Simulation summary

1. FeCo4Ni3 (R3m), (11-20) surface, 3.7 Å film: MEAM (force field) surface energy 2.07 J/m²
2. TaSn2 (I4/mcm), (101) surface, 8.6 Å film: PET-OMat-S (machine-learned potential) surface energy 0.99 J/m²
3. orthorhombic NbCo (010) (Pnma), film thickness 7.9 Å: DFT (r2SCAN) surface energy 2.71 J/m²
4. orthorhombic Zr3CoGe2 (001) (Pnma), film thickness 15.6 Å: r2SCAN+rVV10 (remark: doubtful: it includes the strain energy of another functional's geometry) surface energy 2.06 J/m²